Nb5 Se4 (I4/m, No. 87)
functional: r2SCAN+rVV10
work of adhesion to Zn(0001) by r2SCAN+rVV10: 0.97 J/m²
energy of the interface with Zn(0001) by r2SCAN+rVV10: 0.46 J/m²
wetting ratio with Zn(0001) by r2SCAN+rVV10: 0.818

Zr2PbC MAX phase
functional: r2SCAN+rVV10
work of adhesion to Zn(0001) by r2SCAN+rVV10: 3.00 J/m²
wetting ratio with Zn(0001) by r2SCAN+rVV10: 2.521

Nb4AlC3 MAX phase
functional: r2SCAN+rVV10
work of adhesion to Zn(0001) by r2SCAN+rVV10: 3.41 J/m²

Ga2 H1 V6 (P-4m2, No. 115), partner: Zn(0001)
functional: r2SCAN+rVV10
work of adhesion to Zn(0001) by r2SCAN+rVV10: 3.00 J/m²

CuGe2As3 (Cc), partner: Zn(0001), face: (0 1 0)
functional: r2SCAN+rVV10
work of adhesion to Zn(0001) by r2SCAN+rVV10: 1.01 J/m²
wetting ratio with Zn(0001) by r2SCAN+rVV10: 0.845
energy of the interface with Zn(0001) by r2SCAN+rVV10: 0.46 J/m²

Hf5 Sb4 (I4/m, No. 87)
functional: r2SCAN+rVV10
work of adhesion to Zn(0001) by r2SCAN+rVV10: 1.23 J/m²